4H-silicon carbide (space group P63mc), Si-site Re (Re_Si), 4H polytype, charge 0, spin 1/2, on the hexagonal site of Si, about Cs symmetry, nucleus: Si with 4 C at 1.88 to 1.90 Å, 3.12 Å from the atom with the most spin, mean of 2 alike by DD-PBE0 on HSE06 geometries (remark: a mean over unlike nuclei or directions; the isotropic part lacks core polarization) => isotropic hyperfine constant a(²⁹Si) -10.5 MHz, anisotropic ²⁹Si hyperfine constant b (A∥ = a + 2b) -1.37 MHz
silicon, substitutional S next to substitutional S (S_Si–S_Si), charge +1, spin 1/2, about D3d symmetry, nucleus: Si with 1 S at 2.30 Å and 3 Si at 2.33 to 2.36 Å, with the most spin, mean of 6 alike by DD-PBE0 on HSE06 geometries (remark: probably depends on the cell's size; sensitive to the k-mesh; the isotropic part lacks core polarization) => isotropic hyperfine constant a(²⁹Si) -14.3 MHz, anisotropic ²⁹Si hyperfine constant b (A∥ = a + 2b) -4.80 MHz